Calculated properties

compound	case	method	remark	Al–Se distance, CN(Al) = 4 [Å]	Al–Te distance, CN(Al) = 4 [Å]	Ga–Te distance, CN(Ga) = 6 [Å]	Ga–Se distance, CN(Ga) = 6 [Å]
monolayer AlGaSeTe2 in the α-In2Se3 structure (bottom to top: Te-Al-Se-Ga-Te)	relaxation started from the polar configuration with the tetrahedral metal site below the octahedral one	r2SCAN+rVV10	not checked against measurements; the polar form is unstable; another form is lower than the polar one	2.31	2.65	2.70	2.81